{"compound": "amorphous SiO2 with 4.1 Si-CH3 groups/nm²", "system": "C atom (in a molecule with no bond to the surface; bonded to 3 H and N; one of 6 alike) of intact adsorbed ZrCp(NMe2)3, at a coverage of 0.69/nm²", "method": "r2SCAN ΔSCF on r2SCAN+rVV10 geometries", "remark": "its lab check passed, but had no case like this; one small patch, and a learned potential made the glass", "C 1s core-electron binding energy (CEBE) from the adsorbate-free substrate's vacuum level on a scale anchored to one measured line [eV]": 289.92}
{"compound": "Mo(110), with half a layer of O in threefold hollows (2×1)", "system": "C atom (in C3H9Si; bonded to 3 H and Si; one of 3 alike) of reacted SiMe3(OMe) (split into C3H9Si (on O) and CH3O (on Mo)), coverage 0.89 per nm²", "method": "PBEsol ΔSCF on r2SCAN+rVV10 geometries", "remark": "its lab check passed, but had no case like this; other products may be lower", "C 1s core-electron binding energy (CEBE) from EF on a scale anchored to one measured line [eV]": 284.14}
{"compound": "hydroxylated (-111) surface of monoclinic HfO2 with 2.3 terminal and 2.3 bridging OH groups per nm²", "system": "C atom (bonded to 3 H and C; one of 4 alike) of intact adsorbed Hf(NEtMe)4, at a coverage of 0.76/nm²", "method": "HSE06 ΔSCF on r2SCAN+rVV10 geometries", "remark": "its lab check passed, but had no case like this", "C 1s core-electron binding energy (CEBE) from the adsorbate-free substrate's vacuum level on a scale anchored to one measured line [eV]": 289.65}
{"compound": "clean (0001)-oriented α-Al2O3 surface", "system": "C atom (in C4H10AlO; bonded to 3 H and Al, and to Al of the surface) of reacted AlMe2(OiPr) (split into C4H10AlO (on Al and O) and CH3 (on Al)), at a coverage of 0.73/nm²", "method": "HSE06 ΔSCF on r2SCAN+rVV10 geometries", "remark": "its lab check passed, but had no case like this; other products may be lower", "C 1s core-electron binding energy (CEBE) from the adsorbate-free substrate's vacuum level on a scale anchored to one measured line [eV]": 289.79}